Computed values

With ωB97M-V//r2SCAN+rVV10 with a CCSD(T) cluster correction, we obtain for the reaction PH3(g) + H* → PH2* + H2(g) (exchange with a surface group; the two bonds swap partners) at a surface Ge atom next to Si on Si(001)-(2×1):H (surface cell area 2.36 nm²) (remark: not checked against measurements) an adsorption energy of the reactant before it reacts (negative values mean binding) of -0.28 eV, a reaction energy from separated reactants to separated products of -0.28 eV, a ΔE_rxn from the separated reactants to the adsorbed products, prior to desorption of -0.32 eV and a desorption energy of the gaseous product of 0.04 eV.
With RPBE//r2SCAN+rVV10, we obtain for the reaction O-HfCl3* + N2H4 → O-HfCl2(NHNH2)* + HCl (co-reactant's ligand exchange; following O-H* + HfCl4 → O-HfCl3* + HCl; the grafted Hf is bonded to one O and one OH of the surface) on α-cristobalite SiO2(101) with 4.9 single silanols per nm² (1.63 nm² cell) (remark: not checked against measurements) an adsorption energy of the reactant before it reacts (negative values mean binding) of -0.70 eV, a reaction energy from separated reactants to separated products of 0.42 eV, a ΔE_rxn from the separated reactants to the separated products, at the most favourable site found of 0.54 eV, a ΔE_rxn from the separated reactants to the adsorbed products, prior to desorption of 0.42 eV and a desorption energy of the gaseous product of 0.00 eV.
Calculations on the reaction O-Hf(C5H5)(NMe2)2* + O3 → O-Hf(C5H5)(NMe2)(NMeCH2-OOOH)* (oxidant's insertion; following O-H* + HfCp(NMe2)3 → O-Hf(C5H5)(NMe2)2* + HNMe2; the grafted Hf is bonded to two O of the surface) on hydroxylated monoclinic-phase HfO₂ (-111), OH site density 2.3 per nm² terminal plus 2.3 per nm² bridging (surface cell area 1.31 nm²) with RPBE//r2SCAN+rVV10 (remark: not checked against measurements; an electron probably moves on adsorption; its electronic state is in doubt; the surface has already gained unpaired spins) yield an adsorption energy of the reactant before it reacts (negative values mean binding) of -0.59 eV.
Calculations on the reaction C2H2(g) → C2H2* (addition to dangling bonds; one C atom bonds to each site) at two neighbouring atoms of a step's edge (bare Si and bare Si) on Si(001)-(2×1) with SB steps lacking rebonded edge atoms and H passivation away from the reaction site (surface cell area 4.73 nm²) with HSE06-D3(BJ)//r2SCAN+rVV10 (remark: not checked against measurements; one of the step's bonds has already formed) yield an adsorption energy of the reactant before it reacts (negative values mean binding) of -0.99 eV.
Calculations on the reaction MoF6 → MoF5* + F* (dissociative adsorption) on clean (0001) surface of Co (surface cell area 0.84 nm²) with r2SCAN+rVV10 (remark: not checked against measurements) yield an adsorption energy of the reactant before it reacts (negative values mean binding) of -1.83 eV, an E(product) − E(separated reactants) of -2.03 eV and a best-site reaction energy, separated reactants to product (best of the sites found) of -2.39 eV.
With HSE06-D3(BJ)//r2SCAN+rVV10, we obtain for the reaction NH3(g) → NH2* + H* (dissociative adsorption; NH2 goes to the Si atom and H to the C atom) at an atom of a step's edge and a top atom bonded to it (bare Si and bare C) on otherwise H-covered 4H-SiC(000-1) with bilayer steps (2.62 nm² cell) (remark: not checked against measurements) an adsorption energy of the reactant before it reacts (negative values mean binding) of -1.50 eV and an E(product) − E(separated reactants) of -3.35 eV.
With ωB97M-V//r2SCAN+rVV10 with a CCSD(T) cluster correction, we obtain for the reaction N-SiHCl2* + NH3 → N-SiHCl(NH2)* + HCl (co-reactant's ligand exchange; following N-H* + SiHCl3 → N-SiHCl2* + HCl; the grafted Si is bonded to one NH of the surface) on NH₂/NH-terminated β-Si₃N₄(0001) (6.0 NH₂ nm⁻², 6.0 NH nm⁻²) (surface cell area 1.50 nm²) (remark: not checked against measurements) an adsorption energy of the reactant before it reacts (negative values mean binding) of -0.34 eV, a reaction energy from separated reactants to separated products of 0.43 eV, a ΔE_rxn from the separated reactants to the adsorbed products, prior to desorption of 0.14 eV and a desorption energy of the gaseous product of 0.29 eV.
Calculations on the reaction GeH3(g) + H* → GeH4(g) (abstraction by a radical) at a surface Ge atom on H-covered Ge(111) (1.25 nm² cell) with HSE06-D3(BJ)//r2SCAN+rVV10 (remark: not checked against measurements) yield an adsorption energy of the reactant before it reacts (negative values mean binding) of -0.27 eV, a reaction energy from separated reactants to separated products of -0.58 eV, a ΔE_rxn from the separated reactants to the adsorbed products, prior to desorption of -0.82 eV and a desorption energy of the gaseous product of 0.23 eV.